compound; symmetry; case; functional; volume [Å^3/atom]
Ca2TiO4; P4_122, no. 91; ε_[001] = +1%, uniaxial; r²SCAN; 13.6
K2AgAuTe2; P-6m2; -; r²SCAN+D3(BJ)-ATM; 30.7
TaNbRu3; Cmmm; -; PBEsol; 15.3
Pb2ZnSSe2; Cmc2_1, no. 36; -; PET-MAD-S 1.6 (machine-learned potential); 28.4